With PBE, we obtain for TaNbMn4 (space group Amm2) a lattice constant a of 7.934 Å, a lattice constant b of 4.822 Å and a lattice constant c of 8.323 Å.
Calculations on Na6AsPO8 (space group P23, cubic) (pressure: 7.5 GPa) with r²SCAN yield a lattice constant a of 5.757 Å, a density of 3.236 g/cm³, a mean distance to the nearest neighbour of 1.834 Å, a shortest distance from As to its first shell of neighbours of 1.689 Å, a longest distance from As to its first shell of neighbours of 1.689 Å and a change in volume of -9.721 %.